Computed values

crystal, symmetry, case, method, surface energy [J/m²]
ordered ZnS0.5Se0.5, "P3m1, no. 156", "(11-20) slab, 7.9 Å film", PET-OMat-S (machine-learned potential), 0.3